Computed values

r2SCAN predicts that a sheet of In2TeSe (+0.75% biaxial strain in its plane) (remark: doubtful) has a valence band maximum below the vacuum level of 5.73 eV.
r2SCAN predicts that Hf8Mo4CN3 (No. 164) has a theoretical E_gap of 0.00 eV.
PBEsol predicts that In2GaP2As (P3m1) (on the lattice of In2GaP2Sb) has a stiffness matrix element C44 of 29.58 GPa, a VRH Poisson's ratio of 0.213, a polycrystalline longitudinal sound velocity of 4.448 km/s, a S-wave velocity of the polycrystalline material of 2.687 km/s and a Debye temperature from elastic constants of 297.0 K.
r2SCAN gives an atomically thin sheet of HfWSe4 (remark: doubtful) a mean density of states in a window of roughly ±0.2 eV centred on E_F of 0.479 states/eV per atom.
HSE06@PBE gives an atomically thin sheet of SnS2 (same cell size and shape as PtS2) a theoretical E_gap of 2.28 eV.
PBEsol predicts that HgZn3Te4 (Amm2) (-2% uniaxial strain along [010]) has a volume per atom of 29.3 Å³ per atom.
mBJ predicts that ilmenite-type MnSnO3 has a theoretical E_gap of 1.82 eV.
EDIP (force field) predicts that 27R-SiC (R3m) (-1% uniaxial strain along [1-100]) has a strain energy of 1.260 meV/atom and a uniaxial stress (tension positive) of -3.887 GPa.
r2SCAN predicts that inverse trirutile Cr2TeO6 has a magnetic moment per atom of 0.00 Bohr magnetons per atom.
rVV10 predicts that Pb2V2Te5 (No. 164) has a magnetic moment per atom of 0.46 Bohr magnetons per atom.
PBE gives Sc2YN3 (No. 71) (same cell size and shape as Sc2InN3) (remark: without LO-TO splitting) a top zone-centre optical mode of 562 cm⁻¹.
HSE06@PBE gives MgCd2Te3 (P3m1) (+2% biaxial strain in the (0001) plane, other dimensions held) a theoretical E_gap of 1.71 eV.
PBE gives Ta2NbMoCo8 (No. 156) a volume per atom of 12.6 Å³ per atom.
PBE gives a sheet of HfSn3Se6S2 an electron affinity χ of 5.64 eV.
PET-OMat-S (machine-learned potential) predicts that cubic perovskite CsCaBr3 (No. 221) has a volume per atom of 38.5 Å³ per atom.
PBE predicts that Ga3In2PAs4 (No. 160) has a volume per atom of 25.5 Å³ per atom.